Relaxed structures from a DFT study of the etch step (*N)SiF3 + H(g) → *NH + SiF3(g) (H• breaking the last Si-N back bond, from the N side; once the site has reacted with 2 HF) on β-Si3N4(0001) with 6.0 F and 6.0 NH per nm²

They can include metastable forms, forms that only their symmetry keeps from distorting, and reference structures, such as a clean host or a free molecule. Many lattices were held, and may come from another functional. Learned potentials proposed many of the starting structures, and made any amorphous part.

A slab (8 F, 30 H, 60 N and 44 Si atoms), relaxed in r2SCAN+rVV10 with the first 60 atoms held:
142
Lattice="13.1581 0 0 -6.5791 11.3953 0 0 0 22.5" pbc="T T F"
H 10.91 0.98 6
H 6.86 1.36 6
H 1.97 1.46 6
H 4.33 4.77 6
H 0.28 5.16 6
H 8.55 5.26 6
H -2.25 8.57 6
H 6.86 8.96 6
H 1.97 9.06 6
H 4.55 1.87 6.36
H -0.66 2.73 6.36
H 9.27 3 6.36
H -2.03 5.66 6.36
H 5.92 6.52 6.36
H 2.69 6.8 6.36
H 4.55 9.46 6.36
H -0.66 10.32 6.36
H -3.89 10.6 6.36
N 8.77 0 7.2
Si 10.49 0.21 7.2
Si 7.73 1.38 7.2
Si 1.52 2.21 7.2
N -0.2 2.39 7.2
N 4.61 2.43 7.2
N 8.75 2.78 7.2
N 2.19 3.8 7.2
Si 3.91 4.01 7.2
Si 1.15 5.18 7.2
Si 8.1 6.01 7.2
N -1.97 6.22 7.2
N 6.38 6.19 7.2
N 2.17 6.58 7.2
N 8.768 7.6 7.2
Si -2.67 7.81 7.2
Si 7.73 8.98 7.2
Si 1.52 9.8 7.2
N -0.2 9.99 7.2
N 4.61 10.02 7.2
N -4.41 10.38 7.2
N 4.39 0 8.65
N 10.98 1.02 8.65
N 1.97 1.37 8.65
N 6.78 1.41 8.65
Si 5.06 1.59 8.65
Si -1.15 2.42 8.65
Si 9.25 3.59 8.65
N -2.19 3.8 8.65
N 4.41 4.82 8.65
N 0.2 5.2 8.65
N 8.55 5.17 8.65
Si -1.52 5.39 8.65
Si 5.43 6.22 8.65
Si 2.67 7.38 8.65
N 4.39 7.6 8.65
N -2.17 8.62 8.65
N 1.97 8.97 8.65
N 6.78 9 8.65
Si 5.06 9.19 8.65
Si -1.15 10.02 8.65
Si -3.91 11.18 8.65
N 8.772 0.006 10.101
Si 10.488 0.204 10.092
Si 7.739 1.391 10.092
Si 1.503 2.211 10.093
N -0.223 2.392 10.104
N 4.632 2.418 10.108
N 8.756 2.799 10.108
N 2.198 3.796 10.131
Si 3.914 4 10.105
Si 1.16 5.178 10.101
Si 8.091 6.006 10.093
N -1.952 6.217 10.106
N 6.363 6.186 10.105
N 2.177 6.59 10.103
N -4.384 7.592 10.107
Si -2.668 7.799 10.091
Si 7.741 8.976 10.091
Si 1.516 9.814 10.088
N -0.211 9.979 10.102
N 4.624 10.016 10.104
N -4.389 10.369 10.098
N 2.026 1.336 11.448
N 10.951 1.027 11.535
N 6.795 1.372 11.539
N 0.222 5.169 11.55
N 8.581 5.201 11.539
N -2.204 8.623 11.536
N 2.011 9.007 11.527
N 6.802 8.991 11.543
Si 5.076 1.575 11.567
Si -1.161 2.412 11.573
Si 9.251 3.606 11.574
N 4.379 4.825 11.558
Si -1.492 5.39 11.573
Si 5.421 6.209 11.571
Si 2.667 7.409 11.562
Si 5.08 9.19 11.569
Si -1.142 9.988 11.571
Si -3.889 11.171 11.559
N -2.186 3.805 11.678
N 4.39 7.6 11.669
N -2.171 11.372 11.683
H 2.238 1.963 12.216
N 4.584 2.466 12.946
N 8.692 2.746 12.947
N 6.455 6.186 12.935
N -1.966 6.299 12.947
N 2.09 6.58 12.938
N -0.125 9.923 12.948
N 4.618 10.101 12.944
Si 10.461 0.229 12.978
Si 7.733 1.352 12.977
N -0.183 2.371 12.983
Si 3.943 4.033 13.026
Si 1.146 5.174 13.008
Si 8.136 6.031 12.977
Si -2.684 7.826 12.979
Si 7.735 8.961 12.988
Si 1.561 9.811 12.977
N -4.458 10.364 12.974
N 8.771 0.001 13.129
H 0.285 1.481 13.129
N -4.375 7.612 13.14
N 2.269 3.937 13.311
H 1.876 3.091 13.7
H 4.755 1.985 13.822
H -0.707 2.601 13.819
H 9.12 3.04 13.818
H -1.922 5.779 13.816
H 5.989 6.409 13.806
H 2.579 6.827 13.792
H 4.635 9.574 13.809
H -0.592 10.16 13.815
H -3.843 10.483 13.773
F 10.915 1.033 14.281
F 6.772 1.333 14.256
F 4.557 4.818 14.277
F 0.142 5.149 14.252
F 8.627 5.208 14.255
F -2.23 8.684 14.251
F 6.772 8.933 14.261
F 2.077 9.007 14.256

A slab (8 F, 30 H, 60 N and 44 Si atoms), relaxed in r2SCAN+rVV10 with the first 60 atoms held:
142
Lattice="13.1581 0 0 -6.5791 11.3953 0 0 0 22.5" pbc="T T F"
H 10.91 0.98 6
H 6.86 1.36 6
H 1.97 1.46 6
H 4.33 4.77 6
H 0.28 5.16 6
H 8.55 5.26 6
H -2.25 8.57 6
H 6.86 8.96 6
H 1.97 9.06 6
H 4.55 1.87 6.36
H -0.66 2.73 6.36
H 9.27 3 6.36
H -2.03 5.66 6.36
H 5.92 6.52 6.36
H 2.69 6.8 6.36
H 4.55 9.46 6.36
H -0.66 10.32 6.36
H -3.89 10.6 6.36
N 8.77 0 7.2
Si 10.49 0.21 7.2
Si 7.73 1.38 7.2
Si 1.52 2.21 7.2
N -0.2 2.39 7.2
N 4.61 2.43 7.2
N 8.75 2.78 7.2
N 2.19 3.8 7.2
Si 3.91 4.01 7.2
Si 1.15 5.18 7.2
Si 8.1 6.01 7.2
N -1.97 6.22 7.2
N 6.38 6.19 7.2
N 2.17 6.58 7.2
N 8.768 7.6 7.2
Si -2.67 7.81 7.2
Si 7.73 8.98 7.2
Si 1.52 9.8 7.2
N -0.2 9.99 7.2
N 4.61 10.02 7.2
N -4.41 10.38 7.2
N 4.39 0 8.65
N 10.98 1.02 8.65
N 1.97 1.37 8.65
N 6.78 1.41 8.65
Si 5.06 1.59 8.65
Si -1.15 2.42 8.65
Si 9.25 3.59 8.65
N -2.19 3.8 8.65
N 4.41 4.82 8.65
N 0.2 5.2 8.65
N 8.55 5.17 8.65
Si -1.52 5.39 8.65
Si 5.43 6.22 8.65
Si 2.67 7.38 8.65
N 4.39 7.6 8.65
N -2.17 8.62 8.65
N 1.97 8.97 8.65
N 6.78 9 8.65
Si 5.06 9.19 8.65
Si -1.15 10.02 8.65
Si -3.91 11.18 8.65
N 8.772 0.007 10.101
Si 10.488 0.203 10.092
Si 7.739 1.391 10.092
Si 1.503 2.211 10.093
N -0.224 2.392 10.104
N 4.632 2.417 10.108
N 8.757 2.799 10.108
N 2.197 3.796 10.131
Si 3.914 4 10.105
Si 1.16 5.178 10.102
Si 8.091 6.006 10.093
N -1.952 6.217 10.106
N 6.363 6.186 10.105
N 2.176 6.591 10.103
N -4.384 7.592 10.107
Si -2.668 7.799 10.091
Si 7.741 8.976 10.091
Si 1.516 9.814 10.088
N -0.211 9.979 10.102
N 4.624 10.016 10.104
N -4.389 10.369 10.098
N 2.024 1.335 11.448
N 10.952 1.026 11.535
N 6.795 1.373 11.539
N 8.581 5.201 11.539
N -2.204 8.623 11.536
N 2.011 9.007 11.527
N 6.802 8.991 11.543
Si 5.076 1.575 11.567
Si -1.161 2.412 11.573
Si 9.251 3.606 11.573
N 4.379 4.825 11.558
N 0.222 5.17 11.55
Si -1.493 5.391 11.573
Si 5.421 6.209 11.571
Si 2.667 7.409 11.562
Si 5.081 9.189 11.569
Si -1.143 9.988 11.571
Si -3.89 11.171 11.559
N -2.186 3.805 11.678
N 4.39 7.6 11.668
N -2.171 11.372 11.683
H 2.231 1.961 12.218
N 4.582 2.465 12.945
N 8.693 2.745 12.947
N 6.454 6.187 12.934
N -1.968 6.299 12.947
N 2.091 6.581 12.938
N -0.126 9.924 12.947
N 4.617 10.099 12.943
Si 10.461 0.228 12.978
Si 7.733 1.353 12.977
N -0.184 2.371 12.984
Si 3.942 4.032 13.026
Si 1.146 5.176 13.008
Si 8.135 6.031 12.977
Si -2.684 7.826 12.979
Si 7.735 8.962 12.988
Si 1.56 9.811 12.977
N -4.458 10.364 12.974
N 8.771 0.001 13.129
H 0.272 1.477 13.141
N -4.376 7.612 13.14
N 2.268 3.938 13.312
H 1.873 3.091 13.697
H 4.742 1.98 13.821
H -0.707 2.615 13.817
H 9.122 3.039 13.817
H -1.927 5.777 13.815
H 5.989 6.411 13.806
H 2.583 6.825 13.791
H 4.631 9.571 13.809
H -0.593 10.161 13.815
H -3.841 10.481 13.772
F 10.916 1.03 14.282
F 6.772 1.333 14.256
F 4.556 4.819 14.277
F 0.142 5.15 14.252
F 8.625 5.209 14.255
F -2.23 8.684 14.25
F 6.773 8.934 14.262
F 2.075 9.007 14.256
